Q: What does r2SCAN+rVV10, harmonic give for AsHgSbSn₃ (P2₁/m, #11)?
A: The root-mean-square displacement of Sn along one axis at 298 K by r2SCAN with dispersion forces is 0.1331 Å.